Simulation summary

Task: estimate the RPBE on r2SCAN geometries result for Mo_i in amorphous Mo$_2$C (relaxation started from the biggest holes in the network, averaged over sites) (remark: not checked against measurements; a learned potential made the glass).
Answer: solution energy (against bulk Mo) 0.90 eV

Task: estimate the scalar-relativistic ωB97M-V result for a pair of neutral Ne and Cs atoms in vacuum (lowest state identified, atoms colliding head-on, vs. initial relative kinetic energy) (remark: not checked against measurements).
Answer: distance of closest approach (at 1000 eV) 0.510 Å

Q: What does PBE0-D3(BJ)//ωB97X-D3(BJ) give for dissociative electron capture by Se(OH) to form Se + OH⁻ in the gas phase (remark: not checked against measurements)?
A: The thermochemical threshold energy at 0 K is 1.25 eV.

Q: What does HISS give for Li on Ga's site in beta-Ga2O3 (C2/m) (on the Ga site with 6 O neighbours at a mean 2.00 Å, net spin 1 μB at charge -1 and 0 μB at charge -2, in a metastable form at charge -1) (remark: the host also self-traps holes; such values missed their lab check)?
A: The vertical emission energy if radiative (hole capture at charge -2) is 0.69 eV and the vertical photoionization energy (hole release from charge -1) is 3.35 eV.

Q: What does r²SCAN give for cleavage fracture on a (111) plane decorated with Ni_Cu substitutional defects in copper (Cu) (Fm$\bar{3}$m) (Γ_Ni = 4.52 nm⁻² (1 per 4 primitive 2D cells), cell charge q = 0, cleaved between atomic planes spaced by 2.06 Å)?
A: The rigid separation energy (rigidly separated, far apart) is 3.347 J/m².

Task: estimate the r2SCAN with HSE06 band edges result for As$_\text{O}$ in cubic strontium titanium trioxide (remark: such peaks were too low in GaN; this method missed its lab check on levels).
Answer: emission peak if radiative (hole capture at charge -1) 1.72 eV

Q: What does PBE0-D3(BJ)/SMD//B3LYP-D4 with no outer waters give for the aqueous conversion of [Al(C2H3O2)2(H2O)4]⁺ (octahedral, singlet, ligand bound by 2 carboxyl O) to [Al(C2H3O2)2(H2O)3]⁺ (octahedral, singlet, ligand bound by 3 carboxyl O) (balanced by liquid water; ligand, in any protonation state: acetate) (remark: not checked against measurements)?
A: The standard Gibbs energy change at 25 °C is 10.0 kJ/mol.

Task: estimate the PBE0-D3(BJ)/SMD//B3LYP-D4 with no outer waters and a literature proton hydration energy result for the reaction [Ru(NH$_2$OH)$_2$(H$_2$O)$_4$]³⁺ ⇌ [Ru(NH$_2$OH)$_2$(OH)(H$_2$O)$_3$]²⁺ + H⁺ in aqueous solution (ligand, in any protonation state: hydroxylamine) (remark: the same calculation in ωB97M-V/SMD missed its lab check; the method's mean absolute error on like measurements is 4.1 log units).
Answer: pKa at 25 °C -5.3

Task: estimate the PBEsol result for YAlGe (Cmcm) (r2SCAN structure, axes a < c < b).
Answer: ballistic conductance per area (across the (111) plane) 0.396 ×10¹⁵ S/m²

Q: What does r²SCAN give for a vacancy of Al in zinc-blende AlAs (F-43m) (in its lowest form at each charge) (remark: the spin is unsure; not checked against measurements)?
A: The lowest principal value of the elastic dipole (positive if it expands the crystal) (charge -1, Fermi level at the valence band top) is -5.3 eV, the middle principal value of the elastic dipole (positive if it expands the crystal) (charge -1, Fermi level at the valence band top) is -5.1 eV and the highest principal value of the elastic dipole (positive if it expands the crystal) (charge -1, Fermi level at the valence band top) is -0.1 eV.

Q: What does r²SCAN give for an O atom (bonded to 1 Ga and 2 Zn; 3.94 Å from the defect) at interstitial H (charge -1; as a hydroxyl; nearest metals Zn at 2.5 Å, Ga at 2.7 Å, Ga at 2.8 Å, Zn at 2.8 Å and In at 2.9 Å) in amorphous InGaZnO$_4$ cooled from the melt at 3 K/ps (remark: not checked against measurements; a learned potential made the glass; metals trap two of the electrons, and in HSE06 such forms are almost never as stable as charge +1; without the cell's charged background, about 0.2 eV higher per unit of positive charge; with the core hole its sign may differ)?
A: The initial-state O 1s binding-energy shift (relative to its element's mean in the defect-free film) is -0.63 eV and the initial-state O 1s binding-energy shift (relative to the same atom without the defect) is 0.10 eV.

Task: estimate the HSE06 on r2SCAN geometries result for Al_i in a-SiCN:H ([H] = 39 at.%) (mean over the most stable site of each cell) (remark: not checked against measurements; the glass is a bond-switching model).
Answer: transition level above valence band (+3/+1) 0.29 eV